Within HSE06, a (100) slab of tetragonal NaBeP (P4/nmm) (film 5.6 angstroms in thickness) is found to have a surface energy σ of 0.7 J m-2.
A substitutional Si impurity at the Sn site (site 2 of 2) in orthorhombic iron distannide (Fmmm) (1 out of 24) was studied in PBEsol, where its DOS within ~0.4 eV of E_F equals 0.540 states/eV per atom, its cell spin magnetic moment equals 0.000 μB and its largest atomic spin magnetic moment equals 1.666 μB.
orthorhombic copper(I) dicyanamide (Cmcm) was studied in LDA, where its theoretical largest E_g near the Fermi energy equals 2.659 eV and its theoretical occupied-unoccupied gap equals 2.659 eV.
Within PET-OMAD-S+D3(BJ) (machine-learned potential), rhombohedral Cs4MgAs2 (R-3m) is found to have an atomic volume of 44 Å³ per atom.
cubic LiCu3ZrSe4 (P-43m) was studied in r2SCAN (remark: doubtful), where its direction-averaged hole mass m_h (harmonic mean) equals 0.682 m_e.
The (001) surface of Na4SnSe4 (P-421c) (3.6 Å film) was studied in PBEsol, where its EA equals 3.6 eV.
Within r²SCAN+D3(BJ)-ATM, Y4SeS7 (P1) is found to have a formation energy from the elements of -2.1 eV atom⁻¹.
AuIn3 (Pmmn) was studied in PET-OMat-S (machine-learned potential) (remark: doubtful: it relaxed to a cell whose proportions differ from the given one's by over 8%), where its formation energy from the elements equals -0.1 eV atom⁻¹.